Compound	Case	Theory	Remark	Core-level Hf 4f7/2 binding energy (from the vacuum level of the adsorbate-free surface, calibrated to one measured line) [eV]
hydroxylated monoclinic HfO2(001), with 7.6 bridging OH per nm²	surface Hf atom (bonded to 6 O, and to Cl of the adsorbate; 1.1 Å below the adsorbate-free surface's top heavy atom) beside intact adsorbed BCl3, coverage 0.95 per nm²	PBEsol ΔSCF on r²SCAN+rVV10 geometries	its lab check passed, but had no case like this; its calibration, in a metal, may not carry over; less sure for a transition metal in a compound	21.41